DFT results

At the r²SCAN level, Hf4Ta2NbC7 [C2/m] shows an atomic volume of 11.8 A^3/atom.
According to GGA-PBEsol, a HfTaAg(001) slab [P4/nmm] (film thickness 9.6 Å) has an E_vac − EF of 4.25 eV.
At the vdW-DF-C09 level, a substitutional Sn impurity at the Ge site (Sn_Ge) in ZnCr₂GeO₆ [R3] (substituted fraction x = 1/4) shows a net spin magnetisation per cell of 24 μB and a largest local magnetic moment (spin contribution) of 2.833 μB.
According to HSE12s, Fe₄CoGa [P4/mmm] has a density of states within about 0.2 eV of the Fermi energy of 0.221 states/eV per atom, a spin polarisation in the vicinity of the Fermi level of -8.75 % and a largest local magnetic moment (spin contribution) of 3.405 μB.
According to r2SCAN+rVV10, a Pd₂NiTe₆(101̄0) slab [P3̄1m] (film thickness 6.0 Å) has a calculated electronic band gap of 0.00 eV.
According to r²SCAN, a neutral Cr interstitial (Crᵢ) in AgTl₂CrCl₆ [C2/m] (periodic cell with 30 atoms) has a net spin magnetisation per cell of 15 μB and a largest local magnetic moment (spin contribution) of 3.463 μB.
According to HSE, Ca₂CrN₃ [P1̄] has a calculated lowest direct band-gap energy E_dir of 2.171 eV.
At the r²SCAN level, a CoPTe(100) slab [Pmn2₁] (film thickness 9.0 Å) shows a surface energy per unit area of 1.07 J/m2.
At the r²SCAN level, a neutral missing As atom (v_As) (site 2 of 3) in Al₆P₂As₃Sb [Pmm2] (24-atom supercell, referenced to the pure elements) shows a ΔEf of 4.34 eV.
According to r²SCAN, a substitutional Re impurity at the Ru site (Re_Ru) in layered perovskite SRO214 [I4/mmm] (substituted fraction x = 1/5) (remark: doubtful) has a largest local magnetic moment (spin contribution) of 0.983 μB.
At the v2-sregTM level, Mg₄AuCu [I422] shows a density of states within about 0.4 eV of the Fermi energy of 0.359 states/eV per atom.
At the HISS level, NaO₃Cl [P2₁3] shows a calculated widest gap in the density of states around EF of 8.452 eV and a calculated energy gap between occupied and unoccupied states of 8.452 eV.
At the LDA level, Br substituting for Se (site 3 of 5) in HfZr2SSe5 [P3m1] (1 in 20) (remark: doubtful: it includes the strain energy of another functional's geometry) shows an energy of substitution of -0.45 eV.
At the BEEF-vdW level, a substitutional La impurity at the Ta site (La_Ta) in M-type gadolinium orthotantalate [C2/c] (substituted fraction x = 1/4) (remark: doubtful: it includes the strain energy of another functional's geometry) shows an energy of substitution of 3.71 eV.
At the HSE level, Ti10Ga6C [P-31m] shows an enthalpy of formation of -0.58 eV atom⁻¹.
At the HISS+SOC level, a Ba₂Se₃(110) slab [I4₁md] (film thickness 6.4 Å) shows an ionisation energy of 4.77 eV.
According to r²SCAN, an Yb₂OS₂(010) slab [P2₁/c] (film thickness 6.7 Å) has a mean NN distance of 2.310 Å, a height difference between the highest and lowest nuclei in the film of 6.174 Å and a closest atom–atom distance of 2.088 Å.
According to MACE-MPA-0 (machine-learned potential), a neutral missing Te atom (Va_Te) (next to 3 Cr and 1 In) in InCr₃VTe₈ [R3m] (26-atom supercell, referenced to the pure elements) has a ΔEf of 1.73 eV.
According to r²SCAN, a HfZrSn(101̄0) slab [P6̄2m] (film thickness 13.3 Å) has a mean NN distance of 2.911 Å, a height difference between the highest and lowest nuclei in the film of 11.60 Å and a closest atom–atom distance of 2.811 Å.
At the HSE level, the (010) surface of Pb3CdSeTe3 [Cm] (6.6 Å film) shows a conduction band minimum below the vacuum level of 3.99 eV.
According to r²SCAN, BaMnS₂O₈ [R3̄] has a largest local magnetic moment (spin contribution) of 4.465 μB.
At the r²SCAN level, Sc₂ZrAl₆ [P6/mmm] shows a cell parameter a of 7.681 Å, a lattice constant c of 3.190 Å, a calculated density of 3.495 g/cm3, a mean NN distance of 2.712 Å and a closest atom–atom distance of 2.559 Å.
At the GGA-PBEsol level, a substitutional H impurity at the O site (H_O) (5-fold site) in 6H-Ba₄Ta₂O₉ [P6₃/m] (substituted fraction x = 1/18) shows an energy of substitution of 5.21 eV.
At the HSE level, Hf3Zr3GaBi2 [P-62m] shows a density of states within about 0.4 eV of the Fermi energy of 0.303 states/eV per atom.
At the sX-LDA level, a Li₂BaCaP₂(112̄0) slab [P3̄m1] (film thickness 6.6 Å) shows a calculated lowest direct band-gap energy E_dir of 1.008 eV.
According to GGA-PBEsol, Rh₃CoRu₃Ti [Pmm2] has a mean Ru–neighbor distance (12 nearest neighbors) of 2.661 Å.
According to HSE, MgPd5Zn2 [I4/mmm] has a density of states within about 0.4 eV of the Fermi energy of 0.164 states/eV per atom.
At the r²SCAN level, Au substituting for Pd in Co3PdNi4 [Pmm2] (1 in 4) shows a cell parameter a of 2.524 Å, a length of lattice vector b of 3.502 Å, a lattice constant c of 10.23 Å, an average nearest-neighbor distance at the 12-coordinate dopant site of 2.625 Å and a volumetric strain based on volume per atom of 0.724 %.
At the TM level, ordered Ta₀.₅Nb₀.₅Ge₂ [C2/m] (remark: doubtful: it includes the strain energy of another functional's geometry) shows an enthalpy of formation of -0.42 eV atom⁻¹.
According to rSCAN, a substitutional Br impurity at the O site (Br_O) (4-fold site) in Zr₃GeO₈ [Fmm2] (substituted fraction x = 1/16) (remark: doubtful: it includes the strain energy of another functional's geometry) has an energy of substitution of 6.83 eV.
At the GGA-PBEsol level, a Cs₂KIrF₆(110) slab [Fm3̄m] (film thickness 9.6 Å) shows an ionisation energy of 3.80 eV.
According to optPBE-vdW, Be₃ZnTe₄ [P4̄3m] has a longitudinal sound velocity vl (polycrystalline) of 4.342 km/s, a speed of sound (shear waves, polycrystal) of 2.538 km/s and a Debye temperature from elastic wave velocities of 287.7 K.